First-principles data

With DFT-PBEsol, we obtain for ZrTiN2 (space group P4/mmm) (at 1.5 GPa) a volume of 10.7 Å³ per atom.

Calculations on normal spinel magnesium orthotitanate (space group Fd-3m, cubic) with DFT-PBE yield a volume of 10.8 Å³ per atom.

Calculations on Li3Mn6O13 (space group C2/m, monoclinic) with PBE+U yield a largest spin moment on one atom of 3.430 μB.

With PET-OMat-S (machine-learned potential), we obtain for Al8Co3Cu3Rh2 (space group Pmm2, orthorhombic) a bulk modulus of 150 GPa.

Calculations on Pb2ZrTiO6 (space group P4/mmm) with DFT-PBEsol yield a lattice constant a of 4.055 Å, a lattice constant c of 8.024 Å, a density of 8.176 g/cm³ and a mean distance to the nearest neighbour of 2.140 Å.

Calculations on palladium(II) selenide (space group P63/mmc, hexagonal) (+1% uniaxial strain along [0001]) with DFT-r2SCAN yield a theoretical band gap of 0.00 eV. In experiments on PdSe (B34, P42/m), the band gap is 0.2 eV (polycrystal, thermal gap, n-type).

With DFT-PBE, we obtain for GeN4O2Si2Ti (space group P1, triclinic) (-1% uniaxial strain along [010]) a longest distance from Ge to its first shell of neighbours of 1.855 Å and a mean transverse strain of 0.282 %.

With RPBE, we obtain for Sr2GaTaO6 (space group Fm-3m) (+3% biaxial strain in the (110) plane, other dimensions held) a theoretical band gap of 3.83 eV.